DFT results

Task: estimate the PW91 result for a tin substitutional on antimony (SnSb) in a sheet of BiSbSeTe₂ (1 in 4) (remark: doubtful).
Answer: net spin moment of the cell 0.318 μB and largest spin moment on one atom 0.047 μB

Q: What does PBEsol give for the (010) surface of CoNiCu (space group Imm2) (3.6 Å film)?
A: The computed band gap is 0.0 eV.

Q: What does MACE-MPA-0 (machine-learned potential) give for the (001) surface of Y2CdZrO6 (space group P21/c) (11.5 Å film)?
A: The surface energy is 1.1 J/m².

Task: estimate the PBEsol result for the (1 1 0) surface plane of L10 PdPt (space group P4/mmm, #123) (9.7 Å film).
Answer: work function 5.5 eV

Task: estimate the PBE+D3 result for a tin substitutional on gallium (SnGa) in GaAlAsSb (space group P3m1, #156) (1 in 9) (remark: doubtful: it includes the strain energy of another functional's geometry).
Answer: substitution energy 0.6 eV

Q: What does SCAN give for a bismuth substitutional on niobium (BiNb) in HfNbN₂ (space group P3̄m1, #164) (1 in 8)?
A: The density of states within about 0.4 eV of the Fermi level is 0.230 states/eV per atom.

Q: What does PBEsol give for the (100) surface of Ni2CuSn (space group Ama2) (8.5 Å film)?
A: The work function is 4.8 eV.

Task: estimate the PBE+D3(BJ) result for the (101̄1) surface plane of InGaO₃ (space group R3̄, #148) (8.6 Å film).
Answer: surface energy 1.9 J/m²

Q: What does r2SCAN give for Ti2ZrCN2 (space group I4/mmm)?
A: The volume is 11 Å³ per atom.

Q: What does PBE0@PBE give for a sheet of β-MgCl2 (space group P-3m1) (3 layers)?
A: The ionization energy is 9.5 eV.

Q: What does r2SCAN give for an aluminum substitutional on tin (AlSn) in SiSn (space group R3̄m, #166) (25% Al)?
A: The density of states within about 0.4 eV of the Fermi level is 0.205 states/eV per atom.

Task: estimate the PBE result for neutral interstitial aluminum (Alᵢ) in Al₃BN₄ (space group Cmc2₁, #36) (32-atom cell, from the pure elements).
Answer: formation energy 5.7 eV